DFT results

We ran r2SCAN meta-GGA on an In atom (bonded to 5 O at 2.05 to 2.20 Å) in a-InGaZnO4 cooled at a rate of 270 × 10¹² K/s (quenched structure 1, no defects) (remark: such values missed their lab check, which had only other elements; a learned potential made the glass; the sign means little, as η is near 1) and found that its quadrupole coupling constant C_Q of ¹¹⁵In is 182 MHz and its electric-field-gradient (EFG) asymmetry η is 0.93.